[GGA-PBEsol] Be3Zn3SiGe5As12 (space group C2): E_f = -0.14 eV atom⁻¹
[vdW-DF-C09] (11-20) YGa3Al2 surface (space group P-3m1), d_slab = 4.5 Å (remark: doubtful: it includes the strain energy of another functional's geometry): surface energy = 1.16 J/m2
[GGA-PBEsol] Ca2Pt2Cd, (010) slab, ca. 9 Å thick, outermost platinum exchanged for palladium: average distance from each atom to its closest neighbor = 2.756 Å, height difference Δz between the highest and lowest atoms = 8.019 Å, d_NN between a substituted site and the rest of the film = 2.529 Å
[r²SCAN] (10-10) WCoGe surface (space group P-62m), d_slab = 10.4 Å (remark: doubtful: the cells may differ in a second way, such as a distortion that only some of them made, so their differences needn't come from the stated change): surface energy = 2.49 J/m2